Computed values

r²SCAN+rVV10 gives a shorted capacitor of monoclinic (P21/c) Hf0.5Zr0.5O2 (001) between Ti-ended TiN(111) electrodes (8 cation planes thick, ordered alloy, clamped to the polar phase's lattice, twofold axis a along the polar phase's long axis, rock-salt TiN strained to fit the film, abrupt single-domain model, at the wider of its two interfaces) (remark: not checked against measurements; the film reconstructed here) an areal density of Zr(film)–Ti(electrode) contacts of 13.9 per nm², a shortest distance from a film zirconium atom to an electrode titanium atom of 3.05 Å and an average contact length d_avg from zirconium in the film to titanium in the electrode of 3.47 Å.